First-principles data

| crystal | space group | case | method | result |
|---|---|---|---|---|
| MgPNS2 | P2_12_12_1 | - | r2SCAN+rVV10 | density ρ 2.44 g/cm³; E_compound − E_competing phases 89 meV atom⁻¹; crystal binding energy relative to isolated atoms 4.15 eV atom⁻¹ |
| Sc2SiTe5 | P21/c | no spin | r2SCAN+rVV10 | density ρ 5.01 g/cm³; crystal binding energy relative to isolated atoms 4.09 eV atom⁻¹ |
| Sc3Se5 | P-1 | - | r2SCAN+rVV10 | density ρ 4.57 g/cm³; E_compound − E_competing phases 74 meV atom⁻¹; crystal binding energy relative to isolated atoms 5.05 eV atom⁻¹ |
| CaMnHf2Se6 | P2/m | - | r²SCAN | density ρ 6.08 g/cm³; E_compound − E_competing phases 54 meV atom⁻¹; crystal binding energy relative to isolated atoms 4.85 eV atom⁻¹ |
| Ru3P4 | P2_1/m | - | r2SCAN+rVV10 | density ρ 7.02 g/cm³; E_compound − E_competing phases 98 meV atom⁻¹; crystal binding energy relative to isolated atoms 5.46 eV atom⁻¹; N(EF) 0.30 per eV per atom |
| Li2(B2H7)(BH4) | Cmmm | - | r²SCAN | density ρ 0.71 g/cm³; crystal binding energy relative to isolated atoms 3.23 eV atom⁻¹ |
| KOsBeH7 | C222_1 | - | r²SCAN | density ρ 3.56 g/cm³; E_compound − E_competing phases -65 meV atom⁻¹; crystal binding energy relative to isolated atoms 3.16 eV atom⁻¹ |
| Cs4Li2Cu4CoAlF24 | P2/m | - | r2SCAN+U | density ρ 4.31 g/cm³; E_compound − E_competing phases -2 meV atom⁻¹ |